First-principles data

Bi2Te3 in P21/m by DFT-PBEsol (remark: without LO-TO splitting) -> highest zone-center phonon frequency 137 cm⁻¹ [experiment: Bi2Te3 (R-3m): highest zone-centre phonon = 134 cm⁻¹ (single crystal, 298 K, A1g Raman mode, bulk, Raman spectroscopy)]
AgCs2GaF6 in P-3m1 by PET-MAD-S 1.6 (machine-learned potential) (remark: without LO-TO splitting) -> highest zone-center phonon frequency 495 cm⁻¹